Calculated properties

crystal; system; functional; remark; frequency of the lowest phonon-scattering resonance, sharp or broad, determined from scattering phase shifts [THz]
baddeleyite-type hafnium(IV) oxide; interstitial hydrogen (Hᵢ), defect charge of -1; HSE06 (partly with r2SCAN force constants) + T-matrix; "not checked against measurements; the defect's scattering is probably a little low; a charged defect's resonance can depend on the cell's size; the host's anharmonic force constants fit less well than usual"; 3.0